Simulation summary

We ran HSE on the beryllium cadmium selenide Be2Cd3Se5 in #160 and found that its lowest optical-branch frequency at the BZ center (negative for an imaginary mode) is 26.25 cm^-1.
When the cesium mercury tin sulfide Cs2Hg3Sn2S8 in #2 is calculated with r²SCAN, the lowest optical-branch frequency at the BZ center (negative for an imaginary mode) is 26.05 cm^-1.